DFT results

GeO6SrTe(11-20) in P312, slab thickness = 5.1 Å by GGA-PBEsol -> computed band gap 1.93 eV
sodium monophosphide, thin (001)-oriented layer, roughly 10 Å in thickness, outermost Na sites occupied by Cs by HSE06 -> computed band gap 0.79 eV